Calculated properties

SrPt2 in Fd-3m / r2SCAN meta-GGA (remark: doubtful) / electronic density of states near the Fermi level (within about 0.4 eV): 0.520 states/eV per atom
GeBiSbTe4, sheet / DFT-LDA (remark: doubtful: it includes the strain energy of another functional's geometry) / formation energy: -0.1 eV atom⁻¹